Calculated properties

Calculations on orthorhombic hafnium germanate in Cmmm with TPSS yield an electron effective mass of 0.32 m0.
With revPBE+D3(BJ), we obtain for rhombohedral cadmium chloride in R-3m (+2% biaxial strain in the (0001) plane) an electron effective mass of 0.37 m0.
Calculations on Na2AlInSi4O12 in C2 (+1.2% biaxial strain in the (001) plane) with mBJ yield an electron effective mass of 0.54 m0.
With optB88-vdW, we obtain for α-tin monoselenide in Pnma (+0.5% uniaxial strain along [100]) (remark: doubtful: the k-points may have missed a band edge, or a crossing of bands) an electron effective mass of 0.22 m0.